DFT results

Formula & Space group & Case & Method & Remark & Result \\
\hline
α-quartz silicon dioxide & P3_221, No. 154 & Re_Si, charge +2, spin 1/2, about C2 symmetry, nucleus: O with 2 Si at 1.58 to 1.63 Å, 4.08 Å from the atom with the most spin, mean of 2 alike & DD-PBE0 on HSE06 geometries & - & isotropic ¹⁷O hyperfine coupling a -0.74 MHz; axial ¹⁷O hyperfine coupling b (A∥ = a + 2b) -0.63 MHz; quadrupole coupling eQVzz/h of ¹⁷O -5.69 MHz; net spin on the atom (in its Voronoi cell) 0.002 electrons \\
ordered Hf0.5Zr0.5O2 & Pc, No. 7 & Al_Hf–W_Hf pair, ferroelectric orthorhombic phase with alternating (001) planes of Hf and Zr, q = -2, S = 3/2, near-C1 symmetry & DD-PBE0 on HSE06 geometries & - & net spin on all the Al atoms 0.00 electrons; net spin on all the Hf atoms 0.04 electrons; net spin on all the O atoms 0.64 electrons; net spin on all the W atoms 2.19 electrons; net spin on all the Zr atoms 0.14 electrons \\
Pt monomer on bare RuO2(110) & - & - & transition-state theory on rev-vdW-DF2 & the same calculation in r2SCAN+rVV10 missed its lab check on barriers; the search for paths was incomplete; a saddle lies slightly off the traced path & rate per path of hopping in the easiest direction (25 °C) 0.047 s⁻¹; rate per path of hopping in the easiest direction (100 °C) 31 s⁻¹; rate per path of hopping in the easiest direction (250 °C) 52000 s⁻¹; rate per path of hopping in the easiest direction (400 °C) 3.1e+06 s⁻¹ \\
a-Si2N2O with coverages of 1.7 nm⁻² for NH2, 3.4 nm⁻² for OH and 3.4 nm⁻² for NH & - & etch step (*NH)2(*O)SiF + HF(g) → (*NH)2SiF2 + *OH (HF breaking the Si-O back bond), on the Si atom starting with Si–F (1.59 Å), Si–O (1.64 Å) and Si–N (1.69, 1.71 Å) bonds, rupture of the 1.64 Å bond, 1.18 nm² per cell & transition-state theory on r²SCAN+rVV10 & this method missed its lab check on barriers; a higher saddle may lie on the way; its edge-sharing tetrahedra may be unusually reactive; one patch of a glass that a learned potential made; one site of one small amorphous model; the surface is metastable, as it has a lower form & log10 of the rate constant of crossing the barrier in s⁻¹ (from the adsorbed state, 25 °C) -18.3; log10 of the rate constant of crossing the barrier in s⁻¹ (from the adsorbed state, 250 °C) -4.9; log10 of the rate constant of crossing the barrier in s⁻¹ (from the adsorbed state, 600 °C) 2.3 \\
P diffusion along the coincidence interface of Ru(0001) with Ti-terminated TiN(111) & - & matched at 16:13 surface cells, rotated by 13.9°, TiN strained by 0.3% and 0.3% & DFT (r2SCAN) & this method missed its lab check; an idealized interface & migration barrier of the pair of substitutional P and a vacancy on Ru sites (along [2-1-10]) 2.23 eV; migration barrier of the pair of substitutional P and a vacancy on Ru sites (along [01-10]) 2.23 eV; migration barrier of the P interstitial or interstitialcy (along [2-1-10]) 1.45 eV; migration barrier of the P interstitial or interstitialcy (along [01-10]) 1.45 eV \\
H/Si(110) at a coverage of one H on every top-layer Si atom & - & etch step (*Si)(*SiH)2Si• + CH3F(g) → (*Si)(*SiH)2SiF + CH3(g) (the dangling bond taking F from CH3F), in-plane cell area of 1.25 nm² & transition-state theory on rev-vdW-DF2//r²SCAN+rVV10 & r2SCAN+rVV10 missed its lab check on barriers; semilocal DFT tends to lower or remove radicals' barriers & log10 of the rate of crossing the barrier in s⁻¹ (from the gas at 1 Torr, per free site, 25 °C) -3.8; log10 of the rate of crossing the barrier in s⁻¹ (from the gas at 1 Torr, per free site, 250 °C) -0.4; log10 of the rate of crossing the barrier in s⁻¹ (from the gas at 1 Torr, per free site, 600 °C) 1.7; log10 of the rate constant of crossing the barrier in s⁻¹ (from the adsorbed state, 25 °C) 3.2; log10 of the rate constant of crossing the barrier in s⁻¹ (from the adsorbed state, 250 °C) 7.3 \\
wurtzite aluminium nitride & P6_3mc, No. 186 & Be_Al–Ge_Al pair, charge -1, spin 1/2, about Cs symmetry, nucleus: N with 3 Al at 1.86 to 1.89 Å and 1 Ge at 2.00 Å, 2.0 Å from the atom with the most spin, mean of 2 alike & hybrid DFT (HSE06) & this charge is never the stable one & net p spin on the atom (in its PAW sphere) 0.081 electrons \\
tetragonal (P42/nmc) HfO2 with Sr on 6.25% of the cation sites and compensating vacancies on 3.12% of the O sites & - & clamped to the polar phase's (111) plane at +2% biaxial strain, in its own lowest orientation, one quasi-random Hf30Sr2O62 cell & DFT-PBEsol & the same calculation in r2SCAN+rVV10 missed its lab check; the polar phase is strongly distorted; the tetragonal cell is distorted, and is tetragonal only on average & energy relative to the polar Pca21 film -14.5 meV per formula unit \\